When Cs<sub>2</sub>VF<sub>4</sub> (cesium vanadium fluoride) in I4/mmm, no. 139 is calculated with SCAN+rVV10, the largest local magnetic moment (spin contribution) is 2.673 Bohr magnetons. We ran MACE-MPA-0 (machine-learned potential) on LuTaSe<sub>4</sub> (lutetium tantalum selenide) in P2/c, no. 13 (remark: without LO-TO splitting) and found that its highest Γ-point phonon frequency is 210 1/cm. We ran HSE06+D3 on Ag<sub>2</sub>TeI<sub>6</sub> in P-31m, no. 162 and found that its length of lattice vector a is 7.435 Å, its unit-cell edge length c is 7.059 Å, its ρ is 5.429 g/cc and its mean distance to the closest neighbouring atom is 2.966 Å. We ran MACE-MPA-0 (machine-learned potential) on Sn<sub>3</sub>Pb<sub>3</sub>Si<sub>4</sub>Ge<sub>2</sub> in Cm, no. 8 and found that its formation energy per atom is 0.2 eV atom⁻¹. When La<sub>3</sub>Tl<sub>3</sub>S<sub>3</sub>TeSe<sub>2</sub> in Cm, no. 8 (+3.6% shear strain between [100] and [010]) is calculated with r2SCAN meta-GGA, the E<sub>strained</sub> − E<sub>unstrained</sub> is 2.998 meV/atom and the τ is 0.835 GPa. When Be<sub>2</sub>SSe in I-42d, no. 122 (+0.8% uniaxial strain along [100]) is calculated with r2SCAN meta-GGA (remark: without LO-TO splitting), the highest Γ-point phonon frequency is 632 1/cm. We ran r2SCAN meta-GGA on Fr<sub>2</sub>Ga<sub>2</sub>As<sub>2</sub>O in C2/m, no. 12 and found that its electron effective mass is 0.28 mₑ. We ran PET-OMat-S (machine-learned potential) on VFeSb in F-43m (+1.5% uniaxial strain along [001], other dimensions held) and found that its E<sub>strained</sub> − E<sub>unstrained</sub> is 2.967 meV/atom and its stress along the uniaxial loading direction (positive for tension) is 3.842 GPa.